Computed values

C15 yttrium dialuminide, tin at the aluminum position (Sn$_{Al}$), substitution level 1/16 by DFT (r2SCAN) -> substitutional energy 0.10 eV